Simulation summary

r²SCAN + a Boltzmann size-effect model predicts that ScCu2 (I4/mmm) ((111) top surface, current along [1-10], single crystal with fully diffuse surfaces) (remark: not checked against measurements; its bulk resistivity comes from a calculation that missed its lab check) has a resistivity at 295 K for a film thickness of 5 nm of 29.3 uOhm cm, a resistivity at 295 K for a film thickness of 10 nm of 20.7 uOhm cm and a resistivity at 295 K for a film thickness of 20 nm of 16.1 uOhm cm.
r²SCAN + a Boltzmann size-effect model gives Mg (I4/mmm, No. 139) (J ⟂ [001] within the (100) surface plane, single crystal, Fuchs-Sondheimer-type diffuse surfaces with p = 0) (remark: in this method it relaxed into a higher symmetry; the lattice has imaginary phonons at 295 K in one or more functionals) a resistivity at 295 K for a film thickness of 5 nm of 9.73 uOhm cm, a resistivity at 295 K for a film thickness of 10 nm of 6.72 uOhm cm and a resistivity at 295 K for a film thickness of 20 nm of 5.03 uOhm cm.